DFT results

When Li2AtBr (space group No. 156) is calculated with r2SCAN+rVV10, the electron effective mass for density of states calculations is 0.33 m0, the effective density of states in the conduction band at 300 K is 4.8e+18 cm^-3, the CB1–CB2 separation is 1.84 eV, the hole eff. mass is 1.3 m0, the density of states effective mass of holes is 3.7 m0 and the N_V (300 K) is 1.8e+20 cm^-3.
We ran HSE on Sr2NiSi (space group R3m) and found that its calculated energy gap is 0.0 eV.
We ran r2SCAN+U on CaEuBr4 (space group P2/m) and found that its average spin moment m_s per Eu site including the moments it induces is 6.97 μB.
When CaTiF6 (space group Fm-3m) is calculated with r²SCAN, the bulk/shear modulus ratio is 2.48, the speed of sound (longitudinal) is 6.40 km s⁻¹, the transverse acoustic velocity is 3.28 km s⁻¹, the Debye-averaged speed of sound is 3.67 km s⁻¹, the Debye temperature T_D is 421 K and the theoretical minimum κ_L is 1.1 W/mK.
We ran r2SCAN+rVV10 on Gd3UO4Br4 (space group Amm2) and found that its minimum gadolinium–oxygen bond distance d_min is 2.26 angstrom, its minimum uranium–oxygen bond distance d_min is 2.32 angstrom and its minimum gadolinium–bromine bond distance d_min is 3.14 angstrom.
When C8H7N9O8 (space group P-1) is calculated with r2SCAN+rVV10, the m*_h (23° off [110]) is 6.3 m0, the m_h at 19° to [001] is 13 m0 and the m*_h (20° off [1−1−1]) is 45 m0.
When Ba2Ca2P2S (space group No. 139) is calculated with r2SCAN+rVV10 shifted to the HSE06 gap, the long-wavelength refractive index is 2.75, the high-frequency dielectric constant is 7.58, the index of refraction n for 589 nm light is 3.22, the birefringence Δn at long wavelengths is 0.167, the optical birefringence at 589 nm is 0.078 and the direct absorption onset at α = 1 μm⁻¹ is 1.21 eV.
When KCoOsP2 (space group No. 119) is calculated with HSE, the calculated band gap with SOC is 0.00 eV.
We ran r2SCAN+rVV10 on NH4CaBr3 (space group No. 62) and found that its electron effective mass along b is 0.36 m0, its m_e*[100] is 0.40 m0 and its m_e* along c is 0.41 m0.
We ran r2SCAN shifted to the HSE06 gap on pyrochlore In2Si2O7 and found that its direct absorption onset at α = 10 μm⁻¹ is 5.52 eV, its coefficient of direct absorption for 589 nm light is 0.00 per μm and its ideal solar cell efficiency for a 0.5 μm thick absorber with direct absorption only is 0.0 %.
When La2Ir7 (space group No. 166) is calculated with r²SCAN, the elastic tensor component C11 is 301 GPa, the elastic tensor component C12 is 180 GPa, the elastic tensor component C13 is 140 GPa, the elastic tensor component C33 is 374 GPa, the elastic tensor component C44 is 63.1 GPa and the elastic tensor component C14 is 22.2 GPa.
When Mn6FeSnN2 (space group No. 123) is calculated with r²SCAN, the Im ε_inter at ħω = 0.5 eV is 55, the Im ε_inter at ħω = 0.75 eV is 31, the Im ε_inter at ħω = 1 eV is 29, the Im ε_inter at ħω = 1.25 eV is 24, the Im ε_inter at ħω = 1.5 eV is 19 and the Im ε_inter at ħω = 2 eV is 17.
When LaScGe (space group P4/nmm) is calculated with r²SCAN, the minimum scandium–germanium bond distance d_min is 2.88 angstrom and the minimum lanthanum–germanium bond distance d_min is 3.28 angstrom.
We ran r²SCAN on Bi2O2(BO3) (space group No. 36) and found that its average volume per atom is 13 A^3/atom.
We ran r²SCAN on Pd2Pt6Cu (space group P-6m2) and found that its Fermi-level DOS projected onto Pd 4d orbitals (per eV per Pd atom) is 1.49, its Fermi-level DOS projected onto Pt 5d orbitals (per eV per Pt atom) is 1.01 and its Fermi-level DOS projected onto Cu 3d orbitals (per eV per Cu atom) is 0.26.
When Cs2RbVF6 (space group R-3m) is calculated with r2SCAN+U, the saturation magnetisation μ_0M_s is 0.12 T.